DFT results

At the r2SCAN level, the LuAg<sub>3</sub>Sc<sub>2</sub>S<sub>6</sub> (2-1-12) surface (P31m) shows a γ<sub>surf</sub> of 0.52 J/m².
At the r2SCAN+rVV10 level, Y2Se3 (Immm) shows a density ρ of 4.76 g/cm3, a decomposition energy (negative if stable) of 14 meV per atom and a cohesion energy of 5.53 eV/atom. Experiment gives Y2Se3 (Fddd) a density of 5.13 g/cm³.
According to r2SCAN+rVV10, the rhombohedral NaNbO<sub>3</sub> (02-21) surface (R3c) has a γ<sub>surf</sub> of 1.24 J/m².
According to r2SCAN+rVV10, ordered ZnTe<sub>0.8</sub>Se<sub>0.2</sub> (P3m1) has a ΔH<sub>f</sub> of -0.57 eV/atom.
According to an optimally tuned hybrid (PBE-based), zincblende ZnTe has a tuned short-range exact-exchange mixing parameter of 31.1 % and a WF spread Ω for the orbital used to tune the hybrid of 3.74 Å².
According to r2SCAN, the Lu<sub>2</sub>GeO<sub>5</sub> (101) surface (C2/c) has a γ<sub>surf</sub> of 1.22 J/m².
At the r2SCAN level, the (111) surface of Cs16TlAg8Bi7Cl48 (Fm-3m) shows a γ<sub>surf</sub> of 0.19 J/m².
At the r2SCAN+rVV10 level, the ordered Cd<sub>0.75</sub>Zn<sub>0.25</sub>Te<sub>0.5</sub>Se<sub>0.5</sub> (210) surface (Pmn2<sub>1</sub>) shows a γ<sub>surf</sub> of 0.36 J/m².